Calculated properties

[r2SCAN + Landauer transport] asymmetric 61.9° grain boundary (1 -5 5)/(-7 -1 1) (Σ17) in bcc Nb (remark: this method missed its lab check; may depend on the cell's size; may not be converged): Sharvin-corrected specific resistance = 0.672 fΩ m², mean electron reflection probability for incidence from the (1 -5 5) grain = 55.3 %, mean electron reflection probability for incidence from the (-7 -1 1) grain = 56.7 %, conductance per area from the Landauer formula = 0.8338 ×10¹⁵ S/m²
[r2SCAN + Landauer transport] NiSi(010)/H/NiSi(010) sandwich (MnP-type NiSi, 7 H atoms per nm²), stack order bottom → top, close-packed rows ∥ (remark: this method missed its lab check on sharp joins of pure metals; an idealized interface; a lower structure may exist): Sharvin-corrected specific resistance = 0.408 fΩ m², average probability of electron reflection = 18.5 %, conductance per area from the Landauer formula = 0.4542 ×10¹⁵ S/m²
[LAK + Landauer transport] Σ37 (610)[001] symmetric tilt grain boundary in fcc Cu (remark: the same calculation in r2SCAN missed its lab check): Sharvin-corrected specific resistance = 0.0967 fΩ m², average probability of electron reflection = 9.78 %, conductance per area from the Landauer formula = 1.012 ×10¹⁵ S/m²
[LAK + Landauer transport] the Σ33 (225)[1-10] symmetric tilt grain boundary in fcc Rh (remark: the same calculation in r2SCAN missed its lab check; a lower structure may exist): Sharvin-corrected specific resistance = 0.374 fΩ m², average probability of electron reflection = 47.0 %, conductance per area from the Landauer formula = 1.254 ×10¹⁵ S/m²
[PBEsol + Landauer transport] Σ35 (513)[11-2] symmetric tilt grain boundary in CsCl-type NiAl (remark: the same calculation in r2SCAN missed its lab check on pure metals' clean boundaries): Sharvin-corrected specific resistance = 0.715 fΩ m², average probability of electron reflection = 42.5 %, conductance per area from the Landauer formula = 0.5948 ×10¹⁵ S/m²
[r2SCAN + Landauer transport] the Σ5 (210)[001] symmetric tilt grain boundary in fcc Au (remark: this method missed its lab check): Sharvin-corrected specific resistance = 0.259 fΩ m², average probability of electron reflection = 18.8 %, conductance per area from the Landauer formula = 0.7268 ×10¹⁵ S/m²
[PBEsol + Landauer transport] body-centred cubic W(110) contact with a 7-atomic-layer rocksalt-structure TiN(111) interlayer, Ti-terminated, stack given from the bottom up, 10/9/10 in-plane cell matching, maximum strain 1.3%, parallel close-packed rows (remark: the same calculation in r2SCAN missed its lab check on sharp joins of pure metals; an idealized interface): Sharvin-corrected specific resistance = 2.72 fΩ m², average probability of electron reflection = 70.9 %, conductance per area from the Landauer formula = 0.2605 ×10¹⁵ S/m²
[PBEsol+SOC + Landauer transport] BCC W(110)/FCC Cu(111) contact with 7 × 10¹⁴ atoms/cm² of interfacial chlorine, lower crystal first, 14:18 ratio of surface cells, max. strain 1.3%, 6° between close-packed directions of adjacent crystals (remark: the same calculation in r2SCAN missed its lab check on sharp joins of pure metals; an idealized interface): Sharvin-corrected specific resistance = 2.97 fΩ m², mean electron reflectance for upward incidence from the lower W = 67.3 %, average probability that an electron coming from the upper Cu is reflected = 78.0 %, conductance per area from the Landauer formula = 0.2449 ×10¹⁵ S/m²
[r2SCAN + Landauer transport] asymmetric 61.9° grain boundary (1 -5 5)/(-7 -1 1) (Σ17) in fluorite PtAl2 (remark: this method missed its lab check on pure metals' clean boundaries; may depend on the cell's size; a form of nearly equal energy has another resistance): Sharvin-corrected specific resistance = 1.31 fΩ m², mean electron reflection probability for incidence from the (1 -5 5) grain = 53.5 %, mean electron reflection probability for incidence from the (-7 -1 1) grain = 55.3 %, conductance per area from the Landauer formula = 0.4163 ×10¹⁵ S/m²
[PBEsol + Landauer transport] Σ29 (520)[001] symmetric tilt grain boundary in CsCl-type IrAl (remark: the same calculation in r2SCAN missed its lab check on pure metals' clean boundaries): Sharvin-corrected specific resistance = 8.85 fΩ m², average probability of electron reflection = 74.6 %, conductance per area from the Landauer formula = 0.08426 ×10¹⁵ S/m²
[PBEsol + Landauer transport] the Σ5 (310)[001] symmetric tilt grain boundary in L12 Al3Sc (remark: the same calculation in r2SCAN missed its lab check on pure metals' clean boundaries): Sharvin-corrected specific resistance = 1.76 fΩ m², average probability of electron reflection = 50.5 %, conductance per area from the Landauer formula = 0.2876 ×10¹⁵ S/m²
[r2SCAN + Landauer transport] the bcc W(110) / 7 N atoms per nm² / bcc W(110) junction, listed from the bottom up, close-packed rows parallel (remark: this method missed its lab check on sharp joins of pure metals; an idealized interface): Sharvin-corrected specific resistance = 1.07 fΩ m², average probability of electron reflection = 46.2 %, conductance per area from the Landauer formula = 0.4307 ×10¹⁵ S/m²
[r2SCAN + Landauer transport] the Σ3 (110)/(114)[1-10] asymmetric tilt grain boundary in CsCl-type RuAl (remark: this method missed its lab check on pure metals' clean boundaries): Sharvin-corrected specific resistance = 1.34 fΩ m², mean electron reflection probability for incidence from the (110) grain = 64.9 %, mean electron reflection probability for incidence from the (114) grain = 63.5 %, conductance per area from the Landauer formula = 0.4788 ×10¹⁵ S/m²
[r2SCAN + Landauer transport] (20-23)[1-210] symmetrical tilt boundary in hexagonal close-packed hafnium (remark: this method missed its lab check): Sharvin-corrected specific resistance = 2.12 fΩ m², average probability of electron reflection = 53.4 %, conductance per area from the Landauer formula = 0.2515 ×10¹⁵ S/m²
[PBEsol + Landauer transport] hcp Ru(0001) / L12 Al3Sc(111) junction, lower crystal first, 13:3 ratio of surface cells, max. strain 1.3%, 16° between close-packed directions of adjacent crystals (remark: the same calculation in r2SCAN missed its lab check on sharp joins of pure metals; an idealized interface): Sharvin-corrected specific resistance = 1.50 fΩ m², mean electron reflectance for upward incidence from the lower Ru = 77.8 %, mean electron reflection probability for incidence from the upper Al3Sc = 32.7 %, conductance per area from the Landauer formula = 0.3685 ×10¹⁵ S/m²
[r2SCAN + Landauer transport] interface between two C11b MoSi2(110) slabs with an interlayer of 2.8 F atoms per nm², stack order bottom → top, close-packed rows ∥ (remark: this method missed its lab check on sharp joins of pure metals; an idealized interface; sensitive to the cell, as the crystal has few channels): Sharvin-corrected specific resistance = 65.5 fΩ m², average probability of electron reflection = 88.0 %, conductance per area from the Landauer formula = 0.01344 ×10¹⁵ S/m²
[PBEsol + Landauer transport] the W-terminated WC-type WC(0001) / bcc Mo(110) junction, listed from the bottom up, matched at 14:15 surface cells, strained by up to 1.1%, close-packed rows parallel (remark: the same calculation in r2SCAN missed its lab check on sharp joins of pure metals; an idealized interface): Sharvin-corrected specific resistance = 5.13 fΩ m², average reflection probability for electrons incident from the lower WC = 44.5 %, average probability that an electron coming from the upper Mo is reflected = 89.2 %, conductance per area from the Landauer formula = 0.1303 ×10¹⁵ S/m²
[r2SCAN + Landauer transport] asymmetric 35.4° grain boundary (1 -4 1)/(-11 -4 5) (Σ27) in fcc Al (remark: this method missed its lab check; a form of nearly equal energy has another resistance): Sharvin-corrected specific resistance = 0.380 fΩ m², mean electron reflection probability for incidence from the (1 -4 1) grain = 36.1 %, mean electron reflection probability for incidence from the (-11 -4 5) grain = 34.5 %, conductance per area from the Landauer formula = 0.9295 ×10¹⁵ S/m²
[PBEsol + Landauer transport] (20-25)[1-210] symmetrical tilt boundary in hexagonal close-packed zirconium (remark: the same calculation in r2SCAN missed its lab check; may depend on the cell's size): Sharvin-corrected specific resistance = 1.91 fΩ m², average probability of electron reflection = 53.5 %, conductance per area from the Landauer formula = 0.2797 ×10¹⁵ S/m²
[r2SCAN + Landauer transport] Al(111) (A1)/NiAl(110) (CsCl prototype) heterojunction, lower crystal first, 10:6 ratio of surface cells, max. strain 0.7%, 19° between close-packed directions of adjacent crystals (remark: this method missed its lab check on sharp joins of pure metals; an idealized interface): Sharvin-corrected specific resistance = 0.606 fΩ m², mean electron reflectance for upward incidence from the lower Al = 50.4 %, mean electron reflection probability for incidence from the upper NiAl = 33.4 %, conductance per area from the Landauer formula = 0.6915 ×10¹⁵ S/m²
[PBEsol+SOC + Landauer transport] (31-42) boundary between twin-related grains of close-packed hexagonal Os (remark: the same calculation in r2SCAN missed its lab check): Sharvin-corrected specific resistance = 1.38 fΩ m², average probability of electron reflection = 62.3 %, conductance per area from the Landauer formula = 0.4511 ×10¹⁵ S/m²
[r2SCAN + Landauer transport] (31-43) boundary between twin-related grains of close-packed hexagonal Ti (remark: this method missed its lab check; may depend on the cell's size; its magnetic state is unsure): Sharvin-corrected specific resistance = 3.22 fΩ m², average probability of electron reflection = 66.3 %, conductance per area from the Landauer formula = 0.2062 ×10¹⁵ S/m²
[PBEsol + Landauer transport] Σ37 (743)[-111] symmetric tilt grain boundary in bcc Ta (remark: the same calculation in r2SCAN missed its lab check; may include another fault beside the boundary; may depend on the cell's size; the boundary changed form in its last relaxation): Sharvin-corrected specific resistance = 0.546 fΩ m², average probability of electron reflection = 49.2 %, conductance per area from the Landauer formula = 0.9012 ×10¹⁵ S/m²
[r2SCAN + Landauer transport] W2N (fcc metal with ordered N in half of its octahedral holes)(001) / fcc Rh(111) junction, lower crystal first, 5:15 ratio of surface cells, max. strain 1.5%, 4° between close-packed directions of adjacent crystals (remark: this method missed its lab check on sharp joins of pure metals; an idealized interface; may not be converged; it has moments that may be an artifact): Sharvin-corrected specific resistance = 2.20 fΩ m², average reflection probability for electrons incident from the lower W2N = 55.4 %, average probability that an electron coming from the upper Rh is reflected = 85.7 %, conductance per area from the Landauer formula = 0.3201 ×10¹⁵ S/m²